Computed values

Crystal, Space group, System, Theory, Remark, Result
AgCu4, P4/mmm, -, DFT-PBEsol, -, formation energy 0.06 eV/atom
Fe5Ni6Ge, Immm, "(001) surface, 15.7 Å film", DFT-r2SCAN, -, density of states within about 0.2 eV of the Fermi level 0.597 states/eV per atom; largest spin moment on one atom 3.284 μB
CoF6MgTl2, Fm-3m, -, DFT-HSE06, -, largest spin moment on one atom 2.793 μB
TeTi2, I4/mmm, "neutral point defect H_i, 27-atom cell, Ti-rich", SevenNet-0 (machine-learned potential), -, formation energy -0.84 eV
BaPd6Sb4, P-6m2, "point defect Sn_Sb (9-fold site), 1 in 12", OFR2, -, density of states within about 0.4 eV of the Fermi level 0.500 states/eV per atom
Ti2CuAlPt, Amm2, -, DFT-PBEsol, -, mean distance from Pt to its 12 nearest neighbours 2.747 Å
AgRuSn4, Fmmm, "neutral point defect Ag_Ru, 24-atom cell", DFT-r2SCAN, -, mean outward shift of the defect site's first shell of neighbours 0.082 Å; largest shift of a host atom 0.126 Å
Bi2NiO6, P42/mnm, -, DFT-PBEsol, -, density of states within about 0.4 eV of the Fermi level 0.400 states/eV per atom; spin polarisation near the Fermi level 16.23 %; largest spin moment on one atom 0.349 μB
Ga2Ir2MgSc(11-20) surface, P-3m1, 8.7 Å film, optB88-vdW, doubtful: it includes the strain energy of another functional's geometry, surface energy 1.66 J/m2
C6TaV5, C2/m, "neutral point defect v_C (site 2 of 2), 36-atom cell", HISS, -, density of states within about 0.4 eV of the Fermi level 0.374 states/eV per atom
Sn4S4Se3Te, Cm, "In substituting for Sn (site 3 of 3), 1 in 8", DFT-PBEsol, -, density of states within about 0.4 eV of the Fermi level 0.319 states/eV per atom
rock-salt ZrN, Fm-3m, -, r2SCAN+D3(BJ)-ATM, -, density of states within about 0.4 eV of the Fermi level 0.319 states/eV per atom
dititanium carbide (Ti2C), Pnma, "(100) slab, 9.9 Å film", DFT (LDA), -, computed band gap 0.00 eV
C3Lu4, I-43d, -, DFT-HSE06, -, mean electron effective mass 0.23 m_e
Al2NiTi, Cmcm, -, DFT-PBEsol, -, density of states within about 0.2 eV of the Fermi level 0.570 states/eV per atom; shear modulus (Hill average) 70.14 GPa; Young's modulus (Hill average) 179.8 GPa; Poisson's ratio (Hill average) 0.282; longitudinal speed of sound in a polycrystal 7.017 km/s; transverse speed of sound in a polycrystal 3.868 km/s
V2TaMoS8, Pmm2, -, vdW-DF-cx, -, density of states within about 0.4 eV of the Fermi level 0.494 states/eV per atom; spin polarisation near the Fermi level -13.07 %; largest spin moment on one atom 0.777 μB
AgCa5(110) surface, P4/mmm, 5.3 Å film, DFT-r2SCAN, -, mean distance to the nearest neighbour 3.369 Å; distance between the film's outermost nuclei 2.667 Å; shortest distance between two atoms 2.977 Å
stannite copper cadmium germanium sulfide, -, -, DFT-PBEsol, -, hole mass (harmonic mean over directions) 0.211 m_e; shear modulus (Hill average) 29.08 GPa; Young's modulus (Hill average) 77.88 GPa; elastic constant C11 106.6 GPa; elastic constant C12 72.44 GPa
AgAu3Cu2(110) surface, P4/mmm, 8.0 Å film, BEEF-vdW, doubtful, density of states within about 0.2 eV of the Fermi level 0.343 states/eV per atom
Ir5RhAl6, Cmmm, -, SevenNet-0 (machine-learned potential), -, shear modulus (Hill average) 35.65 GPa; Young's modulus (Hill average) 101.7 GPa; Poisson's ratio (Hill average) 0.426; longitudinal speed of sound in a polycrystal 4.731 km/s; transverse speed of sound in a polycrystal 1.698 km/s; elastic Debye temperature 239.9 K
Hf2Sn2S3Se5, P3m1, "Bi substituting for Se (site 3 of 5), 1 in 15", HSE06+D3(BJ), doubtful, net spin moment of the cell 0.000 μB; largest spin moment on one atom 0.000 μB
F8Ge2Sn, C2/m, -, r2SCAN+rVV10, -, mean distance from F to its nearest neighbour 1.956 Å
CoHfIn5, P4/mmm, "neutral point defect V_In (12-fold site), 28-atom cell, from the pure elements", N12, doubtful: it includes the strain energy of another functional's geometry, formation energy 0.65 eV
Cs2TeI4, I4/mmm, "Bi substituting for Te, 1 in 4", DFT-PBEsol, -, computed widest gap near the Fermi level 0.764 eV; computed gap between filled and empty levels 0.764 eV
Ba2Pt3Zn6(10-10) surface, P-62m, 6.8 Å film, HISS, -, work function 2.65 eV
Pd2PtCu2, Pm, -, PET-OMat-S (machine-learned potential), -, shear modulus (Hill average) 58.52 GPa; Young's modulus (Hill average) 157.5 GPa; highest zone-centre vibration of the computed cell 245.1 cm⁻¹; energy of mixing from Pt3Cu2 and Pd3Cu2 in the R-3m structure -8.846 meV/atom; Poisson's ratio (Hill average) 0.346; longitudinal speed of sound in a polycrystal 4.443 km/s
NpSb2Y, P4/mmm, -, DFT-PBEsol, -, net magnetic moment 0.98 μB/atom
NiAgCu2Al6, Cm, "(010) surface, 4.1 Å film", DFT (LDA), doubtful, density of states within about 0.2 eV of the Fermi level 0.431 states/eV per atom
Cu4Ni2Y, -, "(101) film, about 8 Å thick (on the ordered crystal's own axes), with Au for the outermost Cu", HSE03, -, work function 4.80 eV
Mg2Sc3MnS8, R-3m, "Bi substituting for Mg, 1 in 4", DFT (LDA), -, density of states within about 0.4 eV of the Fermi level 0.143 states/eV per atom; spin polarisation near the Fermi level 87.42 %; net spin moment of the cell 8.999 μB; largest spin moment on one atom 4.119 μB
NiSi3Zr2, Fmmm, "neutral point defect V_Si (site 2 of 2), 24-atom cell", DFT-r2SCAN, -, mean outward shift of the defect site's first shell of neighbours -0.193 Å; largest shift of a host atom 0.217 Å
FNPd, P-1, "neutral point defect V_Pd, 36-atom cell", DFT-HSE06, -, density of states within about 0.4 eV of the Fermi level 0.115 states/eV per atom